Simulation summary

At the HSE06-D3(BJ)//r²SCAN+rVV10 level, a neutral Mg atom on Al's site in clean AlN(11-20) (1.07 nm² cell) (remark: r2SCAN+rVV10 missed its lab check; its electronic state is in doubt) shows a segregation energy from the fifth atomic layer to the surface layer, negative if favorable of -1.52 eV, a segregation energy from the fifth atomic layer to the second atomic layer (negative if favourable) of -0.61 eV and a segregation energy from the fifth atomic layer to the fourth atomic layer (negative if favourable) of -0.32 eV.